Simulation summary

[rev-vdW-DF2] O* adlayer on Al/Cu-terminated θ-CuAl2(101), surface cell area 1.41 nm² (remark: not checked against measurements; the surface itself rearranges; may be far too high, as forms that rebuild the surface were set aside; the thin slab's top layer has slid): E_f per adsorbate at 13.5 nm⁻² (average, referenced to O2(g)) = -4.30 eV
[r2SCAN+rVV10//rev-vdW-DF2] RhCp/Rh(100), surface cell area 1.82 nm² (remark: not checked against measurements): integral formation energy per adsorbate at 5.5 nm⁻², Rh(s)/CH4(g)/H2(g) references = 5.97 eV